RbTlZn2As2 (P-3m1) / HSE12 / calculated bandgap energy: 1.14 eV
ZnCu2SiTe4 (Aem2, No. 39) / HSE / calculated bandgap energy: 1.08 eV [experiment: ZnCu2SiTe4 (stannite, I-42m): band gap = 1.47 eV (300 K, direct)]
Rh2CaO6 (P-31m, No. 162), using the SrRh2O6 cell parameters / PBEsol+SOC / calculated bandgap energy: 0.00 eV
C8H4N2S2 (P21/c), at 6 GPa / DD-r²SCANH / calculated bandgap energy: 3.96 eV
Pt7Mn3 (C2/m, No. 12), -3% [010] uniaxial strain, lateral dimensions fixed / GGA-PBEsol / calculated bandgap energy: 0.00 eV
TiMoSnS6 (R3) / HSE / calculated bandgap energy: 0.20 eV
Pb2ZnO3 (P-3m1) / sX-LDA / calculated bandgap energy: 0.36 eV
In3Sc2BN6 (P3m1, No. 156) / GW (G0W0@r²SCAN) / calculated bandgap energy: 1.27 eV
Ca6Ga2O (Fm-3m) / HSE / calculated bandgap energy: 0.00 eV
Fe2LaGe (P63/mmc, No. 194) / optPBE-vdW / calculated bandgap energy: 0.00 eV
PtRhNiAl3 (P4mm) / HSE / calculated bandgap energy: 0.00 eV
WSbBi (I4/mmm, No. 139), +1.6% [001] uniaxial strain, lateral dimensions fixed / rev-vdW-DF2 / calculated bandgap energy: 0.00 eV
Ca4SbBr5 (C2/m), +1.5% uniaxial strain along [010] / HISS / calculated bandgap energy: 2.53 eV
alpha-NbO2 (I41/a), at 1.5 GPa / HSE / calculated bandgap energy: 1.48 eV [experiment: NbO2 (I41/a) at ambient pressure: band gap = 0.88 eV]
Zn2Rh4HfMg (P4/mmm, No. 123), P4/mmm ordering, 100% unlike pairs / GGA-PBEsol / calculated bandgap energy: 0.00 eV
SnMgP2O8 (C2/m, No. 12), +1% biaxial strain parallel to (010) / GGA-PBEsol / calculated bandgap energy: 2.88 eV